Simulation summary

HSE06 gives calcium metaborate tetrahydrate (Ca[B(OH)₄]₂) in P-1 a computed layer band gap of 6.13 eV.

HSE06 predicts that Bi₂NiF₈ in C2/m has a computed layer band gap of 5.57 eV.

HSE06 predicts that lead(II) oxide (PbO) in Pnma has a computed layer band gap of 3.46 eV.

HSE06 gives Mn2ZrF8·6H2O in C2/c a computed layer band gap of 5.29 eV.

HSE06 gives Ba₂PoI₂ in P-3m1 a computed layer band gap of 3.24 eV.

HSE06 predicts that tellurium disulfide (TeS₂) in R-3m has a computed layer band gap of 1.06 eV.

HSE06 gives PaOSeI in R3m a computed layer band gap of 1.71 eV.

r2SCAN+rVV10 gives Ti2TeSe6 in C2/m a computed layer band gap of 0.34 eV, a computed layer least direct gap of 0.39 eV and a computed layer band gap with spin-orbit coupling of 0.30 eV.